First-principles data

With PET-OMat-S (machine-learned potential), we obtain for Y3Fe2Cd (P4/mmm) an elastic constant C44 of 22.22 GPa, a Poisson's ratio (Hill) of 0.284, a longitudinal sound velocity v_l (polycrystalline) of 3.547 km s⁻¹, a S-wave velocity of the polycrystalline material of 1.949 km s⁻¹ and an elastic-constant Debye temperature T_D of 232.6 K. With DFT (PBEsol), we obtain for TiW3 (Fm-3m) an elastic constant C44 of 87.26 GPa, a Poisson's ratio (Hill) of 0.343, a longitudinal sound velocity v_l (polycrystalline) of 4.946 km s⁻¹, a S-wave velocity of the polycrystalline material of 2.419 km s⁻¹ and an elastic-constant Debye temperature T_D of 324.3 K.